⅓ CH3 + ⅓ H + ⅓ OLi on diamond (111) by VASP (HSE06) => electron affinity -2.90 eV